HSE06 run on monoclinic Y2CrMoCSi2 (010) (No. 8), 3.7 Å thick layer (remark: doubtful: it includes the strain energy of another functional's geometry) finished: surface energy σ = 1.99 J m⁻²
r²SCAN run on rhombohedral VMnCo4Ga2 (No. 166), neutral gallium monovacancy, 32-atom supercell, referenced to the pure elements (remark: doubtful) finished: defect formation energy = 3.91 eV
MACE-MPA-0 (machine-learned potential) run on WRu5 (P-62m) finished: C44 = 150.1 GPa, Poisson's ratio (Hill) = 0.294, polycrystalline longitudinal sound velocity = 6.716 km s⁻¹, polycrystalline shear wave velocity = 3.627 km s⁻¹, elastic Debye temperature θD = 495.8 K
PET-MAD-S 1.6 (machine-learned potential) run on AgCu (R-3m), (11-20) surface, 8.3 Å film finished: surface energy σ = 1.24 J m⁻²
PET-MAD-S 1.6 (machine-learned potential) run on orthorhombic Ca2In8Ga (No. 65), tin dopant on an indium site (site 3 of 3), substitution level 1/24 finished: substitution energy = 0.16 eV
r²SCAN run on monoclinic ordered AgAlS1.5Se0.5 (No. 5), phosphorus dopant on a sulfur site (site 1 of 2), substitution level 1/12 finished: net magnetic moment of the simulation cell (spin only) = 1 μB, largest local magnetic moment (spin contribution) = 0.293 μB
HSE06 run on NbNiAs, thin (100)-oriented layer, slab thickness of about 9 Å finished: theoretical energy band gap = 0.00 eV
MS-PBEl run on monoclinic Ag4SiSe4 (010) (No. 8), 17.6 Å thick layer finished: theoretical minimum direct energy gap = 0.620 eV
MACE-MPA-0 (machine-learned potential) run on Ag3PSe4 (Pmn21), Al substituting for P, 1 in 4 finished: substitution energy = -1.55 eV
r²SCAN run on NdO2 (C2/m), (010) surface, 4.0 Å film finished: VBM depth below vacuum = 3.85 eV
HSE12s run on tetragonal UCoAs2 (No. 129) finished: largest local magnetic moment (spin contribution) = 1.750 μB
rev-vdW-DF2 run on rhombohedral HfZr2Ti4N7 (No. 160), boron dopant on a nitrogen site (site 7 of 7), 14.3% B-doped finished: average DOS within approximately ±0.4 eV of the Fermi level = 0.384 states/eV per atom